Calculated properties

| crystal | symmetry | case | theory | remark | result |
|---|---|---|---|---|---|
| geikielite (MgTiO3) | R-3 | (10-11) surface, 16.7 Å film | r2SCAN | - | ionization energy 6.49 eV |
| Heusler Co2MnGa | - | Sb_{Ga} center, substituted fraction x = 1/8 | r2SCAN | - | lattice constant a 5.715 Å; mean distance from the doped site to its 8 nearest neighbours 2.515 Å; change in volume per atom 1.985 % |
| CdZn2STe2 | Imm2 | (010) surface plane, 12.8 Å slab | PBEsol | - | ionization energy 5.09 eV |
| ordered WSe1.5Te0.5 | P3m1 | neutral v_{W} center (site 3 of 4), simulation box of 36 atoms | r²SCAN+rVV10 | doubtful: the moment doesn't fit the electron count, so bands are partly filled on this k-mesh | net spin moment of the cell 0.610 μB; largest spin moment on one atom 0.163 μB |
| Fe8Al2Si | C2/m | (100) surface, 15.0 Å film | PBEsol | - | surface energy 2.68 J/m2 |
| CuBiSF2 | Cmcm | - | PBEsol | - | formation energy -1.33 eV/atom |
| BaSrPt | P3m1 | (11-20) surface plane, 6.6 Å slab | rev-vdW-DF2 | - | work function 2.71 eV |
| In6As5Sb | P-1 | neutral v_{In} center (next to 6 As), simulation box of 24 atoms | HSE06 | - | density of states within about 0.4 eV of the Fermi level 0.467 states/eV per atom |
| AgSbSe | Pnma | - | r2SCAN | - | lattice constant a 12.84 Å; lattice constant b 4.332 Å; lattice constant c 6.363 Å; density 5.792 g/cm³; mean distance to the nearest neighbour 2.596 Å; mean distance from Sb to its 4 nearest neighbours 2.787 Å |
| RbKZrCl6 | I-4 | - | r²SCAN50 | - | computed band gap 8.15 eV |
| Pd2AgSn | P4/mmm | Au_{Pd} center, substituted fraction x = 1/16 | SCAN+rVV10 | doubtful: it includes the strain energy of another functional's geometry | substitution energy 0.59 eV |
| Ta4AlSi | I422 | (100) surface, 12.4 Å film | SOGGA | - | work function 3.85 eV |
| ordered Sr0.75Ca0.25S | Cmmm | - | PET-OMat-S (machine-learned potential) | - | formation energy -2.14 eV/atom |
| Ir3Ni | Pmmm | neutral Ni_{Ir} center (next to 10 Ir and 2 Ni), 32-atom supercell, Ir-rich conditions | PET-OMAD-S (machine-learned potential) | - | formation energy 0.31 eV |
| Zr4NbPd3 | P4/mmm | - | HSE06 | doubtful: it includes the strain energy of another functional's geometry | formation energy -0.49 eV/atom |
| MoRhP | Pnma | neutral v_{Rh} center, 24-atom supercell, elemental reference states | r2SCAN | - | formation energy 1.83 eV |